Computed values

amorphous In-Ga-Zn oxide (In:Ga:Zn = 1:3:2), O atom (bonded to 2 Ga and 1 Zn; 2.96 Å from the defect) at interstitial H (charge +1; as a hydroxyl; nearest metals Ga at 2.5 Å, Ga at 2.6 Å, In at 2.9 Å, In at 3.3 Å and Zn at 3.5 Å) | r2SCAN meta-GGA (remark: not checked against measurements; a learned potential made the glass; without the cell's charged background, about 0.2 eV higher per unit of positive charge; with the core hole its sign may differ) | initial-state chemical shift of the O 1s binding energy from its mean in the defect-free film 0.30 eV | initial-state chemical shift of the O 1s XPS binding energy from the same atom's defect-free value 0.16 eV